DFT results

We ran DFT (r2SCAN) on tetragonal trisilver phosphate (Ag₃PO₄) in #117 and found that its calculated bandgap is 0.9 eV.
We ran GW (G0W0@r2SCAN) on cubic K₂LiAlF₆ and found that its calculated bandgap is 13.0 eV.